According to PBE, LaPd2H7 in P4/mmm has a heat of formation of -0.2 eV/atom. At the r2SCAN+rVV10 level, In2Pb4Sn in I4/mmm shows a heat of formation of 0.0 eV/atom. At the r2SCAN+rVV10 level, ZrBeB in P63/mmc shows a heat of formation of -0.6 eV/atom. According to r2SCAN, Ba2Sn(BO3)2 in C2/m has a heat of formation of -2.6 eV/atom. According to r2SCAN+rVV10, Zr2N2IBr in Ama2 has a heat of formation of -1.8 eV/atom. At the PBEsol level, NiCuZn in I4mm shows a heat of formation of -0.1 eV/atom. According to r2SCAN, Hf6Be16B7 in Fm-3m has a heat of formation of -0.1 eV/atom. According to r2SCAN, BiSe2 (bismuth diselenide) in C2/m has a heat of formation of -0.3 eV/atom. According to r2SCAN, RbGeAsI6 in R3 has a heat of formation of -0.6 eV/atom. At the HSE06 level, GeSi2 in Cmc21 shows a heat of formation of 0.0 eV/atom. According to r2SCAN+rVV10, CsCuBr4 in I4/mcm has a heat of formation of -0.8 eV/atom. According to PBEsol, InSnTe in P3m1 has a heat of formation of -0.1 eV/atom. According to r2SCAN, KCrH3 in Pm-3m has a heat of formation of -0.2 eV/atom. According to HSE06, Sc4C3 in I-43d has a heat of formation of -0.6 eV/atom. According to r2SCAN, Ag3CuCl4 in P-43m has a heat of formation of -0.6 eV/atom. According to PBEsol, rutile magnesium fluoride in P42/mnm has a heat of formation of -3.5 eV/atom. In experiments on it, the formation enthalpy is -263.5 kcal/mol, or -3.809 eV/atom (single crystal, 298 K). According to r2SCAN, MoO2F2·H2O in P21/m has a heat of formation of -1.9 eV/atom. According to r2SCAN, CaMgZnN2 in P3m1 has a heat of formation of -0.8 eV/atom. At the optB86b-vdW level, Ge2Sb2Se3S2 in Cm shows a heat of formation of -0.3 eV/atom. According to r2SCANh, NbRhP in Pnma has a heat of formation of -1.1 eV/atom. According to r2SCAN, LuYAg2 in Fm-3m has a heat of formation of -0.3 eV/atom. At the r2SCAN level, MgTcB4 in Immm shows a heat of formation of -0.3 eV/atom. According to r2SCAN+rVV10, CsCuMgTe2 in Cccm has a heat of formation of -0.9 eV/atom. At the r2SCAN level, ordered Mg0.5Cd0.5F2 in Cmc21 shows a heat of formation of -3.1 eV/atom.